Simulation summary

| compound | space group | case | theory | remark | result |
|---|---|---|---|---|---|
| tetragonal PbTiO3(001) film (space group P4mm) between two short-circuited SrO-terminated SrRuO3(001) electrodes | - | 17 cation planes thick, ending in TiO2, cubic perovskite SrRuO3 strained to fit the film, abrupt single-domain model, with Hf in place of all the outermost cations at its top interface, polarized toward the top interface, planes counted from the interface that the polarization points away from | r2SCAN+rVV10 | not checked against measurements | cation–anion polar displacement along the film normal in cation plane 13 0.22 Å; cation–anion polar displacement along the film normal in cation plane 14 0.26 Å; cation–anion polar displacement along the film normal in cation plane 15 0.22 Å; cation–anion polar displacement along the film normal in cation plane 16 0.24 Å; cation–anion polar displacement along the film normal in cation plane 17 0.38 Å |
| TaNiAs | Pnma | r2SCAN structure, axes b < a < c | r2SCAN + Boltzmann transport with a constant mean free path | not checked against measurements | Δρ⊥/ρ0 (orbital, averaged over three axes, Bλ = 100 T·nm) 8.2 %; Δρ⊥/ρ0 (orbital, averaged over three axes, Bλ = 1000 T·nm) 210 %; ordinary (orbital) longitudinal magnetoresistance averaged over three axes at a field–mean-free-path product of 100 T nm 4.2 %; ordinary (orbital) longitudinal magnetoresistance averaged over three axes at a field–mean-free-path product of 1000 T nm 50 % |
| O-covered Mo(110) (0.50 ML, threefold sites, 2×1) | - | surface Mo atom (bonded to H, O and 10 Mo; 1.1 Å below the adsorbate-free surface's top heavy atom) beside the adsorbed product of the step NH3 → NH2* + H* (NH3 dissociates at a bond to H), θ = 0.89 nm⁻² | PBEsol ΔSCF on r2SCAN+rVV10 geometries | the product may have lower forms | binding energy Eb of the molybdenum 3d5/2 level with respect to the Fermi energy after calibration to one experimental line 228.05 eV; XPS chemical shift of Mo 3d5/2 from the substrate component 0.15 eV |
| non-crystalline In-Ga oxide of metal composition In:Ga = 1:5 | - | Ga atom (bonded to 4 O; 3.61 Å from the defect) at an O vacancy holding one H (charge +1; as H on metal; the missing O was bonded to 3 Ga; nearest metals Ga at 2.0 Å, Ga at 2.2 Å, Ga at 2.7 Å, Ga at 3.0 Å and Ga at 3.3 Å) | HSE06 on r2SCAN geometries | such values missed their lab check; a learned potential made the glass; includes a lasting rearrangement of the glass | ⁷¹Ga NMR quadrupolar coupling parameter C_Q 19.4 MHz |
| Y substituting for Mo in free-standing monolayer 2H-MoTe2 | - | - | rev-vdW-DF2 | such values missed their lab check | (1-/2-) level relative to the valence band maximum 1.11 eV; (1-/2-) level's depth below the conduction band minimum 0.00 eV; ε(-1/-2) − E_vac -3.97 eV |
| Ga-doped polar orthorhombic Hf0.5Zr0.5O2 (Pca2₁) with Ga on 12.5% of cation sites and charge-compensating vacancies on 3.12% of O sites | - | (111) film, in-plane biaxial strain +2%, a single quasi-random Hf14Zr14Ga4O62 configuration | r2SCAN | not checked against measurements; the polar phase is strongly distorted | a 5.299 Å; b-axis lattice parameter 5.048 Å; c-axis length 5.133 Å |
| regular As-As bond near the Al2O3/As-terminated In0.5Ga0.5As(001) interface | - | 1.2 Å into the In0.5Ga0.5As from interface 1, the upper As-terminated (001) face of In0.5Ga0.5As against Al2O3, at a site bonded to 1 As + 1 Ga + 1 In | TASK | one site in one model; the same calculation in HSE06 missed its lab check | Hubbard U of the defect level, U_eff, with q = +1 as the middle charge state 0.12 eV |
| acac adsorbed on Al/Ni-terminated NiAl(110) | - | acac: acetylacetonate | optB88-vdW//rev-vdW-DF2 | the same calculation in rev-vdW-DF2 missed its lab check | E_form (ref. CH4(g), H2O(g), H2(g)) 3.70 eV |
| transition state of the gas-phase oxygen transfer MoOCl4 + CO → MoCl4 + CO2 | - | on the singlet potential energy surface | ωB97X-D3(BJ) | - | abs(ν_imag) 589 cm-1; r_Mo–C (extra reactant–reactant bond) 2.01 Å; Mayer bond order of the additional Mo–C bond between the two reactants 0.72; sum of Hirshfeld charges on the atoms of the first reactant -0.06 e |
| bare (10-10)-oriented GaN substrate | - | etch step CH3Cl(g) → CH3 (on 1 N) + Cl (on 1 Ga) (CH3Cl breaking its C-Cl bond), 0.99 nm² surface cell | transition-state theory on r2SCAN+rVV10 | not checked against measurements | base-10 logarithm of the reaction rate in s⁻¹ per unoccupied site, starting from the gaseous reactant at 1 Torr and 250 °C -3.4; base-10 logarithm of the reaction rate in s⁻¹ per unoccupied site, starting from the gaseous reactant at 1 Torr and 600 °C -1.1; log10 of the rate constant in s⁻¹ for passage from the adsorbed state through the TS at 25 °C -10.7; log10 of the rate constant in s⁻¹ for passage from the adsorbed state through the TS at 250 °C -1.0; log10 of the rate constant in s⁻¹ for passage from the adsorbed state through the TS at 600 °C 4.2 |
| a-InGaZnO (In:Ga:Zn = 10:1:1) | - | O atom (bonded to 3 In and 1 Zn; 2.46 Å from the defect) at an O vacancy (charge 0; the missing O was bonded to 3 In; nearest metals In at 1.4 Å, In at 2.1 Å, In at 2.2 Å, In at 3.2 Å and In at 3.6 Å) | HSE06 on r2SCAN geometries | such values missed their lab check; a learned potential made the glass | ¹⁷O quadrupolar coupling constant C_Q 1.73 MHz |
| amorphous InGaZnO4 of low density (4.75 g/cm³) | - | In atom (bonded to 6 O at 2.05 to 2.33 Å), defect-free, quenched sample 1 | HSE06 on r2SCAN geometries | such values missed their lab check, which had only other elements; a learned potential made the glass | ¹¹⁵In NMR quadrupolar coupling parameter C_Q -250 MHz |